First-principles data

1. Cu$_3$Sc$_2$AlSiSe$_8$ (#81): GGA-PBEsol mixing enthalpy with respect to P-4 Cu$_3$Sc$_3$SiSe$_8$ and P-4 Cu$_3$Al$_3$SiSe$_8$ 3.343 meV atom⁻¹